First-principles data

Within rev-vdW-DF2, Ta(CH3)2Cl adsorbed on the C2H5-precovered Al-terminated Al3Ta(110) surface (2.9 C2H5/nm²) (1.4 nm² cell) is found to have a net Bader charge on the adsorbate of -1.07 e, a work function change on adsorption of -0.43 eV and a highest harmonic wavenumber of the adsorbate of 2986 cm-1.
O3 adsorbed on bare GaSb(110) (coverage 0.63 per nm², intact) was studied in r²SCAN+rVV10 (remark: at best metastable, as a reacted form is lower in r2SCAN+rVV10; a bond of the surface opens), where its net Bader charge on the adsorbate equals -1.52 e and its vacuum level shift on adsorption equals -0.03 eV.
Si2H6 adsorbed on Ru/Si-terminated CsCl-type RuSi(110) precovered with 3.1 PF3 per nm² (0.97 nm² cell) was studied in rev-vdW-DF2 (remark: an adsorbate has partly split; it may split as it lands), where its net Bader charge on the adsorbate equals 0.39 e, its work function change on adsorption equals -0.15 eV and its highest harmonic wavenumber of the adsorbate equals 2176 cm-1.
Zn(C2H5)2 adsorbed on Ir(111) precovered with 6.8 Cl per nm² (1.03 nm² cell) was studied in rev-vdW-DF2 (remark: an adsorbed state may be short-lived; it may split as it lands), where its net Bader charge on the adsorbate equals 0.49 e, its work function change on adsorption equals -0.40 eV and its highest harmonic wavenumber of the adsorbate equals 3066 cm-1.